crystal  space group  theory  result
NdSbOSe2  P4/nmm, #129  r2SCAN+rVV10  volume per atom 23.4 Å3/atom
Ca4Pt3Ge  Pmm2, #25  r2SCAN  formation enthalpy -0.90 eV per atom
Sr2NiPdIn4  Amm2  r2SCAN  Ni–In nearest-neighbor distance 2.67 angstrom; Pd–In nearest-neighbor distance 2.79 angstrom; Sr–Ni nearest-neighbor distance 3.05 angstrom; Sr–Pd nearest-neighbor distance 3.07 angstrom
Sr2Zn2Ga  C2/m, #12  r2SCAN  magnetic moment per atom 0.04 μB/atom